a-In2O3 with interstitial H by DD-PBE0 (remark: a learned potential made the glass; not checked against measurements) -> σ(Em,min) over sites, proton hop to another O, q = +1 0.20 eV
H_i defect in amorphous In-Zn oxide, cation ratio In:Zn = 1:2 by HSE06 (relaxed in HSE06) (remark: a learned potential made the glass; not checked against measurements; in r2SCAN it would probably ionise first at some sites; a larger cell would probably lower r2SCAN's barrier at some sites) -> standard deviation of the minimum single-jump activation energy across sites (H hopping among metals, charge -1) 0.36 eV
an O vacancy in amorphous Ga-Zn oxide (Ga:Zn = 5:1) by HISS (remark: a learned potential made the glass; not checked against measurements) -> σ of the lowest one-hop vacancy barrier over sites, charge +2 0.52 eV
interstitial H in amorphous In-Ga-Zn oxide (In:Ga:Zn = 1:3:2) by HSE06 (relaxed in HSE06) (remark: a learned potential made the glass; not checked against measurements; in r2SCAN it would probably ionise first at some sites; a larger cell would probably lower r2SCAN's barrier at some sites) -> σ over sites of the lowest single-hop barrier for metal-bonded H to hydroxyl, charge -1 0.32 eV
doubly H-occupied O vacancy in amorphous indium gallium zinc oxide (In:Ga:Zn = 1:4:1) by HSE06 (relaxed in HSE06) (remark: a learned potential made the glass; not checked against measurements) -> standard deviation of the minimum single-jump activation energy across sites (H hopping among metals, charge 0) 0.34 eV, s.d. among sites of the barrier for the easiest single hop taking two metal-bound hydrogen atoms to one metal-bound hydrogen atom and an OH group (defect charge 0) 0.44 eV, between-site standard deviation of the lowest one-step barrier height ΔE‡ for converting a pair of M–H species to H2 (net charge 0) 0.14 eV
H_i defect in amorphous In-Ga-Zn oxide, cation ratio In:Ga:Zn = 1:1:2 by HISS (remark: a learned potential made the glass; not checked against measurements; in r2SCAN it would probably ionise first at some sites) -> standard deviation of the minimum single-jump activation energy across sites (H hopping among metals, charge -1) 0.39 eV
H_i defect in amorphous In-Zn oxide, cation ratio In:Zn = 2:1 by HSE06 (remark: a learned potential made the glass; not checked against measurements; only 9 of 32 sites gave a value; in r2SCAN it would probably ionise first at most sites; a larger cell would probably lower r2SCAN's barrier at most sites) -> σ over sites of the lowest single-hop barrier for metal-bonded H to hydroxyl, charge -1 0.38 eV
H-occupied O vacancy in amorphous Ga-Zn oxide with Ga:Zn = 1:5 by HSE06 (relaxed in HSE06) (remark: a learned potential made the glass; not checked against measurements) -> σ over sites of the lowest single-hop barrier for metal-bonded H to hydroxyl, charge +1 0.25 eV, standard deviation of the minimum single-jump activation energy across sites (H hopping among metals, charge +1) 0.62 eV
H_i defect in amorphous In-Zn oxide, cation ratio In:Zn = 1:3 by DD-PBE0 (remark: a learned potential made the glass; not checked against measurements) -> σ(Em,min) over sites, proton hop to another O, q = +1 0.24 eV
O vacancy binding two H atoms in amorphous Ga-Zn-O (Ga:Zn = 2:1) by r2SCAN (remark: a learned potential made the glass; not checked against measurements) -> standard deviation of the minimum single-jump activation energy across sites (H hopping among metals, charge 0) 0.24 eV, between-site standard deviation of the lowest one-step barrier height ΔE‡ for converting a pair of M–H species to H2 (net charge 0) 0.27 eV, s.d. among sites of the barrier for the easiest single hop taking two metal-bound hydrogen atoms to one metal-bound hydrogen atom and an OH group (defect charge 0) 0.40 eV
H_i defect in amorphous In-Ga-Zn oxide, cation ratio In:Ga:Zn = 1:2:1 by HSE06 (remark: a learned potential made the glass; not checked against measurements; in r2SCAN it would probably ionise first at some sites) -> standard deviation of the minimum single-jump activation energy across sites (H hopping among metals, charge -1) 0.44 eV
H_i defect in amorphous In-Ga-Zn oxide, cation ratio In:Ga:Zn = 2:3:1 by HSE06 (relaxed in HSE06) (remark: a learned potential made the glass; not checked against measurements; in r2SCAN it would probably ionise first at some sites) -> standard deviation of the minimum single-jump activation energy across sites (H hopping among metals, charge -1) 0.36 eV
O vacancy in amorphous In–Ga–Zn–O with a cation ratio In:Ga:Zn of 10:1:1 by HSE06 (relaxed in HSE06) (remark: a learned potential made the glass; not checked against measurements) -> σ of the lowest one-hop vacancy barrier over sites, charge +2 0.26 eV
doubly H-occupied O vacancy in amorphous indium gallium zinc oxide (In:Ga:Zn = 5:1:3) by DD-PBE0 (remark: a learned potential made the glass; not checked against measurements; a larger cell would probably lower r2SCAN's barrier at most sites) -> s.d. among sites of the barrier for the easiest single hop taking two metal-bound hydrogen atoms to one metal-bound hydrogen atom and an OH group (defect charge 0) 0.39 eV, between-site standard deviation of the lowest one-step barrier height ΔE‡ for converting a pair of M–H species to H2 (net charge 0) 0.25 eV
O vacancy binding two H atoms in amorphous In-Ga-O (In:Ga = 1:5) by HISS (remark: a learned potential made the glass; not checked against measurements) -> standard deviation of the minimum single-jump activation energy across sites (H hopping among metals, charge 0) 0.40 eV, s.d. among sites of the barrier for the easiest single hop taking two metal-bound hydrogen atoms to one metal-bound hydrogen atom and an OH group (defect charge 0) 0.29 eV, between-site standard deviation of the lowest one-step barrier height ΔE‡ for converting a pair of M–H species to H2 (net charge 0) 0.32 eV
V_O in a-InGaZnO4 (cooling rate 270 K/ps) by r2SCAN (remark: a learned potential made the glass; not checked against measurements) -> σ of the lowest one-hop vacancy barrier over sites, charge +2 0.30 eV
H_i defect in amorphous In-Ga-Zn oxide, cation ratio In:Ga:Zn = 1:1:4 by HSE06 (relaxed in HSE06) (remark: a learned potential made the glass; not checked against measurements; only 11 of 24 sites gave a value; in r2SCAN it would probably ionise first at some sites; a larger cell would probably lower r2SCAN's barrier at most sites) -> σ over sites of the lowest single-hop barrier for metal-bonded H to hydroxyl, charge -1 0.23 eV
an O vacancy in amorphous In-Ga-Zn oxide (In:Ga:Zn = 4:1:1) by HSE06 (relaxed in HSE06) (remark: a learned potential made the glass; not checked against measurements) -> σ of the lowest one-hop vacancy barrier over sites, charge +2 0.24 eV
an O vacancy in amorphous In-Ga-Zn oxide (In:Ga:Zn = 5:1:6) by HISS (remark: a learned potential made the glass; not checked against measurements) -> σ of the lowest one-hop vacancy barrier over sites, charge +2 0.27 eV
H_i defect in amorphous In-Ga-Zn oxide, cation ratio In:Ga:Zn = 3:1:1 by HSE06 (relaxed in HSE06) (remark: a learned potential made the glass; not checked against measurements; only 6 of 32 sites gave a value; a larger cell would probably lower r2SCAN's barrier at most sites) -> σ over sites of the lowest single-hop barrier for metal-bonded H to hydroxyl, charge -1 0.30 eV
doubly H-occupied O vacancy in amorphous indium gallium zinc oxide (In:Ga:Zn = 2:1:3) by DD-PBE0 (remark: a learned potential made the glass; not checked against measurements) -> standard deviation of the minimum single-jump activation energy across sites (H hopping among metals, charge 0) 0.61 eV
O vacancy in amorphous In–Ga–Zn–O with a cation ratio In:Ga:Zn of 3:1:2 by HSE06 (relaxed in HSE06) (remark: a learned potential made the glass; not checked against measurements) -> σ of the lowest one-hop vacancy barrier over sites, charge +2 0.25 eV
H-occupied O vacancy in amorphous In-Zn oxide with In:Zn = 1:5 by HSE06 (relaxed in HSE06) (remark: a learned potential made the glass; not checked against measurements; in r2SCAN it would probably ionise first at some sites) -> σ over sites of the lowest single-hop barrier for metal-bonded H to hydroxyl, charge +1 0.23 eV
H-occupied O vacancy in amorphous In-Ga oxide with In:Ga = 2:1 by HISS (remark: a learned potential made the glass; not checked against measurements; in r2SCAN it would probably ionise first at some sites) -> standard deviation of the minimum single-jump activation energy across sites (H hopping among metals, charge +1) 0.69 eV, σ over sites of the lowest single-hop barrier for metal-bonded H to hydroxyl, charge +1 0.41 eV
an O vacancy holding two H in amorphous In-Ga-Zn oxide (In:Ga:Zn = 4:2:3) by HISS (remark: a learned potential made the glass; not checked against measurements; in r2SCAN it would probably ionise first at some sites) -> standard deviation of the minimum single-jump activation energy across sites (H hopping among metals, charge 0) 0.50 eV
an O vacancy in amorphous In-Ga oxide (In:Ga = 1:2) by HISS (remark: a learned potential made the glass; not checked against measurements; only 15 of 32 sites gave a value; in r2SCAN it would probably ionise first at most sites; a larger cell would probably lower r2SCAN's barrier at most sites) -> σ of the lowest one-hop vacancy barrier over sites, charge 0 0.80 eV
H_i defect in amorphous In-Ga-Zn oxide, cation ratio In:Ga:Zn = 2:1:1 by DD-PBE0 (remark: a learned potential made the glass; not checked against measurements) -> σ(Em,min) over sites, proton hop to another O, q = +1 0.28 eV
a-Ga2O3 containing one V_O by HSE06 (remark: a learned potential made the glass; not checked against measurements) -> σ of the lowest one-hop vacancy barrier over sites, charge +2 0.30 eV
interstitial H in amorphous Ga-Zn oxide (Ga:Zn = 1:2) by r2SCAN (remark: a learned potential made the glass; not checked against measurements; in r2SCAN it would probably ionise first at some sites) -> standard deviation of the minimum single-jump activation energy across sites (H hopping among metals, charge -1) 0.33 eV
H-occupied O vacancy in amorphous In-Zn oxide with In:Zn = 5:1 by HSE06 (remark: a learned potential made the glass; not checked against measurements; in r2SCAN it would probably ionise first at some sites) -> σ over sites of the lowest single-hop barrier for metal-bonded H to hydroxyl, charge +1 0.37 eV
one H atom captured in an O vacancy in a-InGaZnO_x (In:Ga:Zn = 1:3:6) by HISS (remark: a learned potential made the glass; not checked against measurements) -> σ over sites of the lowest single-hop barrier for metal-bonded H to hydroxyl, charge +1 0.36 eV, standard deviation of the minimum single-jump activation energy across sites (H hopping among metals, charge +1) 0.64 eV
O vacancy binding two H atoms in amorphous Ga-Zn-O (Ga:Zn = 1:1) by HSE06 (relaxed in HSE06) (remark: a learned potential made the glass; not checked against measurements) -> standard deviation of the minimum single-jump activation energy across sites (H hopping among metals, charge 0) 0.58 eV, between-site standard deviation of the lowest one-step barrier height ΔE‡ for converting a pair of M–H species to H2 (net charge 0) 0.31 eV, s.d. among sites of the barrier for the easiest single hop taking two metal-bound hydrogen atoms to one metal-bound hydrogen atom and an OH group (defect charge 0) 0.21 eV